Simulation summary

compound & space group & system & method & remark & result \\
\hline
a-InGaO (In:Ga = 3:1) & - & O atom (bonded to 2 In and 1 Ga; to 3 In and 1 Ga without the defect; 2.32 Å from the defect) at an O vacancy (charge +2; the missing O was bonded to 1 In and 2 Ga; nearest metals Ga at 2.0 Å, Ga at 2.1 Å, In at 2.2 Å, Ga at 3.2 Å and In at 3.2 Å) & LAK on r²SCAN geometries & such values missed their lab check; a learned potential made the glass; the sign means little, as η is near 1 & electric quadrupole coupling constant C_Q of the O-17 nucleus 3.85 MHz \\
monoclinic ZrO$_{2}$ & P2$_{1}$/c & missing O atom, charge +1, spin 1/2, on the O site with 3 Zr at a mean 2.09 Å, about C1 symmetry, nucleus: O with 3 Zr at 2.06 to 2.12 Å, 3.63 Å from the atom with the most spin & hybrid DFT (HSE06) & - & spin-up minus spin-down p occupation in the atom's PAW sphere 0.012 electrons \\
tetragonal Ta$_{2}$Si & I4/mcm & hop of a host Ta atom into an adjacent Ta vacancy, jump vector (-0.17, 0.17, 0.5) in fractional coordinates, jump length 2.94 Å & RPBE & not checked against measurements & migration barrier 2.82 eV \\
hcp Ru & - & Sn–vacancy pair (Sn$_\text{Ru}$–v$_\text{Ru}$), at the lowest point of the migration energy curve & RPBE & a rival form or path lies close; the same calculation in PBEsol missed its lab check & V$_{rel}$ 2.2 Å³ \\
4H-SiC & - & C–N defect pair (C$_\text{i}$–N$_\text{i}$), 4H polytype, charge -1, C1 symmetry, local vibrational mode: the 2nd highest of 7, shared by the defect's N and C & HSE06 at r²SCAN's lattice & - & ω$_{harm}$ 1278 cm^-1 \\
neutral S atom interacting with a neutral Nb atom in vacuum & - & lowest-energy spin-unrestricted solution found & scalar-relativistic r²SCAN & - & ⟨S²⟩(R = 1.8 Å) 3.77; ⟨S²⟩(R = 2 Å) 3.80 \\
amorphous SiO$_{2}$ film surface with an areal OH density of 4.1/nm² & - & reaction Ru(tmm)(CO)3 → Ru(tmm)(CO)2* + CO (Ru(tmm)(CO)3 = tricarbonyl(trimethylenemethane)ruthenium) at a full inhibitor layer of CF3COOH (bound by CF3COOH + OH* → C2O2F3* + H2O; 3.4 per nm²), surface cell area 1.45 nm² & ωB97M-V//r²SCAN+rVV10 & not checked against measurements; one patch of a glass that a learned potential made; the slab has a lower form & adsorbed-product state energy with respect to the isolated reactants 1.07 eV \\
free-standing rutile (P42/mnm) TiO$_{2}$(110) slab with 4 cation layers & - & 2 adsorbed H$_{2}$O per face in a 2×1 cell (38 Å²) & r²SCAN+rVV10 & not checked against measurements & effective coordination number (ECoN) of cation layer 1, counted from the surface (average of the two surfaces) 5.4; effective coordination number (ECoN) of cation layer 2, counted from the surface (average of the two surfaces) 5.7 \\
H-terminated Si$_{0.5}$Ge$_{0.5}$(100)-(2×1) (one H per dimer atom) & - & band of the bend of SiH bonded to two Ge and Si (2 modes per cell) at the reacting site after the step Si-H* + Hf(NMe2)4 → Si-Hf(NMe2)3* + HNMe2, 1.2 nm² surface cell & DFT (PBEsol) & not checked against measurements; one random arrangement of the alloy; the product may have lower forms; rough, from few k-points & in-plane IR intensity per cell (x + y) 560 km/mol \\
a-GaZnO (Ga:Zn = 1:2) & - & 12 O atoms (those within 4 Å of the defect) at interstitial H (charge -1; as H on metal; nearest metals Ga at 1.6 Å, Zn at 1.8 Å, Zn at 2.8 Å, Ga at 2.9 Å and Ga at 2.9 Å) & DFT (r2SCAN) & not checked against measurements; a learned potential made the glass; usually not the lowest form at this charge; without the cell's charged background, about 0.2 eV higher per unit of positive charge & average initial-state O 1s core-level binding energy shift relative to the same atoms in the defect-free structure -0.15 eV \\
Ni3Sb & Pmmn & with the a axis shorter than b & RPBE & not checked against measurements & ħ²ω_p² (Drude, E ∥ a) 27.8 eV²; square of the intraband plasma energy along the b axis 13.8 eV²; squared Drude plasma frequency (ħω_p)² along c 20.0 eV² \\
a-InZnO (In:Zn = 2:1) & - & In atom (bonded to 6 O; 3.80 Å from the defect) at an O vacancy (charge +2; the missing O was bonded to 4 In; nearest metals In at 2.0 Å, In at 2.1 Å, In at 2.3 Å, In at 2.6 Å and In at 3.4 Å) & LAK on r²SCAN geometries & such values missed their lab check, which had only other elements; a learned potential made the glass & ¹¹⁵In quadrupolar coupling constant C_Q -242 MHz \\
reaction Ni(iPr-amd)2(g) + SiH2Cl2(g) → NiSi(s) + 2 CH3CH(CH3)NCCH2(g) + 2 CH3CN(g) + C2H2(g) + 4 H2(g) + 2 HCl(g) & - & iPr-amd: N,N'-diisopropylacetamidinate & r²SCAN+rVV10//rev-vdW-DF2 & this method missed its lab check, putting depositions too far uphill & reaction energy (electronic) 10.04 eV; reaction free energy at 200 °C with each gas at 1 bar 2.21 eV; reaction free energy at 300 °C with each gas at 1 bar 0.86 eV; reaction free energy at 400 °C with each gas at 1 bar -0.50 eV \\
N$_{2}$H$_{4}$ on F-terminated monoclinic HfO$_{2}$($\bar{1}$11), 18.3 F per nm² & - & 0.76 intact molecules per nm² & r²SCAN+rVV10 & the surface is metastable, as it has a lower form; a bond of the surface opens & shortest interfacial N-Hf bond, adsorbate N to substrate Hf 2.42 angstrom; closest H···F hydrogen-bonding contact, adsorbate N-H as donor 1.73 angstrom; largest-magnitude change in N-N bond length on adsorption (signed) 0.019 angstrom; maximum change in N–H bond length upon adsorption 0.011 angstrom \\
gaseous MoCp2Br⁺ & - & singlet, cation of: bromobis(cyclopentadienyl)molybdenum & PBE0-D3(BJ)//ωB97X-D3(BJ) & a ground state's spin is unsure & singlet–triplet splitting ΔE$_{ST}$ (triplet minus singlet, no ZPE) -0.04 eV \\
Ce-doped HfO$_{2}$ in the polar Pca2₁ phase, 12.5% of cation sites, with the dopants aggregated on neighbouring sites & - & zero stress, Hf$_{28}$Ce$_{4}$O$_{64}$ supercell, single domain, axis 1 ∥ long axis, axis 3 ∥ P (fluorite reference) & DFT (LDA) & not checked against measurements & piezoelectric strain coefficient d$_{33}$ -3.1 pm/V; piezoelectric strain coefficient d$_{31}$ -0.9 pm/V; piezoelectric strain coefficient d$_{32}$ -1.7 pm/V; piezoelectric strain coefficient d$_{15}$ -0.7 pm/V; piezoelectric strain coefficient d$_{24}$ 7.9 pm/V; effective piezoelectric coefficient d33,f of a clamped film along c -4.09 pm/V \\
α-Ge & - & In–H defect pair (In$_\text{Ge}$–H$_\text{i}$), at the measured lattice, charge 0, Cs symmetry, local vibrational mode: the 2nd highest of 3 & DFT (r2SCAN) & the cell may be too small & mode kinetic energy fraction on the defect H 0.95; kinetic energy distribution (KED) fraction for one germanium atom 1.56 Å from the defect's hydrogen 0.03; angle of the mode eigenvector to a ⟨100⟩ axis at the defect's hydrogen atom 27 degrees \\
elementary step CH$_{3}$OH* → CH$_{2}$OH* + H* on F-covered Mo(110) with 7.1 preadsorbed F atoms per nm² & - & supercell area of 1.12 nm² & rev-vdW-DF2 & this method missed its lab check on clean surfaces' barriers; the barrier may be too high, as the path starts above the reactants' lowest state; the layer rearranges into a higher form than its reference, and a lower one may exist; any barrier to entering the layer is left out & apparent activation barrier, referenced to the gas-phase reactant 0.09 eV \\
shorted capacitor of monoclinic (P21/c) ZrO2 (001) between Si-ended CoSi2(001) electrodes & - & 8 cation planes thick, clamped to the polar phase's lattice, twofold axis a along the polar phase's long axis, fluorite-type CoSi2 strained to fit the film, abrupt single-domain model & LDA on r²SCAN+rVV10 geometries & the same calculation in HSE06 missed its lab check & electron injection barrier (average of top and bottom contacts) 0.43 eV; p-type SBH (average of both contacts) 3.22 eV \\
aqueous [Ni(C6H4O2)2(H2O)2]²⁻ & - & octahedral, triplet, ligand bound by 4 phenolic O; ligand, in any protonation state: catecholate & B3LYP-D4/C-PCM with no outer waters & - & O-H bond distance (most positive H) 0.971 angstrom; zero-point vibrational energy 577.3 kJ mol⁻¹; CN_Ni 6 \\
gas-phase reaction MgCp(OH) → MgCp + OH & - & - & ωB97M-V//PBE0-D3(BJ) & not checked against measurements & bond dissociation enthalpy at 298 K 459.4 kJ mol⁻¹; Gibbs free energy of reaction at 298 K and 1 bar 424 kJ mol⁻¹; Gibbs free energy of reaction at 500 K and 1 bar 398 kJ mol⁻¹; Gibbs free energy of reaction at 700 K and 1 bar 373 kJ mol⁻¹ \\
carbon-depositing step CCCC* → CCC* + C* on the (111) face of iridium & - & - & rev-vdW-DF2 & - & length of the breaking C-C bond at the TS 2.05 angstrom; imaginary frequency of the transition state (magnitude, rigid slab) 394 cm^-1; q$_{ads}$(TS), net Bader charge -1.04 e; ΔZPE‡ (forward) -0.08 eV \\
gaseous TiHF2 & - & name: difluorohydridotitanium & binary-encounter-Bethe (BEB) theory on Hartree-Fock orbitals with an ωB97M-V threshold & not checked against measurements; Hartree-Fock's electronic state may differ from DFT's & total electron ionization (EI) cross-section maximum 5.47 Å²; energy of the electron-impact ionisation cross-section maximum 102 eV \\
pristine TiN(100) & - & ordered monolayer of the carboxylic acid C11H5F17O2 (R-COOH → RCOO* + ½ H2, R = 1H,1H,2H,2H-perfluorodecyl), Γ = 3.74 molecules nm⁻², 2/cell & r²SCAN+rVV10 on rev-vdW-DF2 geometries & not checked against measurements & average reaction energy per adsorbate (uncoated surface and gas as reference, negative = favourable) -3.33 eV; work function of the bare surface 2.80 eV \\
one Ru atom on free-standing graphene with a single C vacancy, at 6% biaxial tension & - & at the transition state for passing through & r²SCAN+rVV10 & - & absolute out-of-plane displacement from the sheet mid-plane 0.00 angstrom; net Bader charge of Ru 0.73 e; closest Ru–C distance 1.84 angstrom; distortion energy of the sheet 0.35 eV \\
native oxide of tungsten, modeled as amorphous WO$_{3}$ with 4.1 OH per nm² & - & inhibitor layer of trimethoxy(propyl)silane (bound by Si(nPr)(OMe)3 + H* → SiC5H13O2* + CH4O), surface cell area 1.46 nm² & rev-vdW-DF2//r²SCAN+rVV10 & r2SCAN+rVV10 missed its lab check on layers' densities and losses; one patch of a glass that a learned potential made & reaction energy per molecule for raising the grafting density from 0 to 0.7 nm⁻² -0.84 eV; reaction energy per molecule for raising the grafting density from 0.7 to 1.4 nm⁻² -0.51 eV; reaction energy per molecule for raising the grafting density from 1.4 to 2 nm⁻² -0.59 eV; reaction energy per molecule for raising the grafting density from 2 to 2.7 nm⁻² 0.43 eV \\
silicon-doped Hf$_{0.5}$Zr$_{0.5}$O$_{2}$ in the polar Pca2_1 phase, Si on 6.25% of cation sites & - & (111) thin film, in-plane biaxial strain -1%, one Hf$_{15}$Zr$_{15}$Si$_{2}$O$_{64}$ quasirandom supercell, homogeneous ferroelectric switching with the path passing through the tetragonal polymorph & r²SCAN+rVV10 & the tetragonal structure is distorted & mean anion travel with respect to the cation sublattice 0.446 angstrom; anion effective charge Z$_{eff}$ averaged over its displacement -1.93 e \\
amorphous In-Ga-Zn-O (In:Ga:Zn = 5:1:3) & - & In atom (bonded to 6 O; 3.49 Å from the defect) at interstitial H (charge -1; as H on metal; nearest metals In at 1.9 Å, In at 2.1 Å, Ga at 2.2 Å, Zn at 3.0 Å and Zn at 3.1 Å) & HSE06 on r²SCAN geometries & such values missed their lab check, which had only other elements; a learned potential made the glass; usually not the lowest form at this charge & ¹¹⁵In quadrupolar coupling constant C_Q -134 MHz \\
rock-salt CaO & - & stress-free, space group Fm-3m, pseudocubic axes a ≤ b ≤ c & DFT (LDA) & the same calculation in PBEsol on the r2SCAN+rVV10 structure missed its lab check & optical dielectric constant along the a axis 3.89; relative permittivity at optical frequencies for E ∥ b 3.89; cc component of the high-frequency dielectric tensor ε$_{∞}$ 3.89 \\
cleavage of the Ge(NH$_{2}$)$_{2}$–NH$_{2}$ bond in gas-phase Ge(NH$_{2}$)$_{3}$ & - & - & CCSD(T)//ωB97X-D3(BJ) & not checked against measurements & bond cleavage energy at 0 K 1.44 eV \\
amorphous Si$_{3}$N$_{4}$, surface groups: 4.3 NH$_{2}$/nm² + 4.3 NH/nm² & - & reaction [C5HF6O2]* + MoCl5 → Cl* + [C5HF6O2]MoCl4 at a full inhibitor layer of hexafluoroacetylacetone (enol) (bound by Hhfac + NH2* → C5HO2F6* + NH3; 1.7 per nm²), less one molecule per cell,, 10 Pa gas pressure, 1.16 nm² cell & transition-state theory on r²SCAN+rVV10 & not checked against measurements; a higher saddle may lie on the way; its edge-sharing tetrahedra may be unusually reactive; one patch of a glass that a learned potential made; other bonds change too; the slab has a lower form; with estimated vibrations & log10 of the forward prefactor in s⁻¹ at 400 °C, with the adsorbed state as the initial state 13.2; log10 k$_{fwd}$ (k$_{fwd}$ in s⁻¹, adsorbed reactant) at 400 °C -2.1 \\
aqueous-phase reaction of H2O with SiH(SiH$_{3}$)$_{2}$-SiH$_{3}$ (Si cluster model) that breaks the Si-Si bond & - & microsolvated by 3 additional waters, in pure water, direct adduct-free channel & DLPNO-CCSD(T)/CBS//B3LYP-D4 plus ωB97M-V/SMD solvation & this method missed its lab check & Gibbs energy of activation at 25 °C taken as the largest increase from the reactants or any preceding minimum 157.1 kJ mol⁻¹; log10 of the pseudo-first-order Eyring rate constant per bond in s⁻¹ at 25 °C in pure water -14.7 \\